Computed values

Calculations on Si at the Σ3 (112) coherent twin (symmetric tilt about [1-10]) in bcc W (substitutional solute on the W site, 1.36 atoms nm⁻²) with PBEsol with spin–orbit coupling + Landauer transport (remark: the same calculation in r2SCAN missed its lab check on pure metals' clean boundaries; the functionals differ widely on the added resistance; may not be converged) yield a solute-induced increase in specific grain boundary resistance of 0.12 fΩ m², a RA of 1.30 fΩ m², a mean electron reflection probability of 50.5 % and a conductance per area from the Landauer formula of 0.3871 ×10¹⁵ S/m².
Calculations on the Mg-doped Σ7 (321)[-111] symmetric tilt grain boundary of fcc Rh (substitutional solute on the Rh site, 3.7 atoms nm⁻²) with r2SCAN + Landauer transport (remark: this method missed its lab check on pure metals' clean boundaries; the solute changed the boundary's structure; may not be converged) yield a solute-induced increase in specific grain boundary resistance of 0.152 fΩ m², a RA of 0.656 fΩ m², a mean electron reflection probability of 60.3 % and a conductance per area from the Landauer formula of 0.9190 ×10¹⁵ S/m².
With r2SCAN + Landauer transport, we obtain for Ni at the Σ11 (332)[1-10] symmetric tilt grain boundary in bcc Mo (substituting for Mo, 1.07 solute atoms per nm²) (remark: this method missed its lab check on pure metals' clean boundaries; may not be converged) a solute-induced increase in specific grain boundary resistance of -0.077 fΩ m², a RA of 0.837 fΩ m², a mean electron reflection probability of 50.2 % and a conductance per area from the Landauer formula of 0.5995 ×10¹⁵ S/m².
With PBEsol with spin–orbit coupling + Landauer transport, we obtain for the fcc Ir Σ3(112)[1-10] symmetric tilt GB with N solute (solute in interstitial positions, 2.76 per nm² of boundary area) (remark: the same calculation in r2SCAN missed its lab check on pure metals' clean boundaries; the solute changed the boundary's structure; may not be converged) a solute-induced increase in specific grain boundary resistance of -0.039 fΩ m², a RA of 0.563 fΩ m², a mean electron reflection probability of 51.7 % and a conductance per area from the Landauer formula of 0.9183 ×10¹⁵ S/m².
Calculations on Ag at the Σ9 symmetric tilt GB in fcc Cu with boundary plane (114) and tilt axis [1-10] (substitutional solute on the Cu site, 0.92 atoms nm⁻²) with LAK + Landauer transport (remark: the same calculation in r2SCAN missed its lab check on pure metals' clean boundaries; a lower structure may exist; may not be converged) yield a solute-induced increase in specific grain boundary resistance of 0.004 fΩ m², a RA of 0.126 fΩ m², a mean electron reflection probability of 12.5 % and a conductance per area from the Landauer formula of 0.9894 ×10¹⁵ S/m².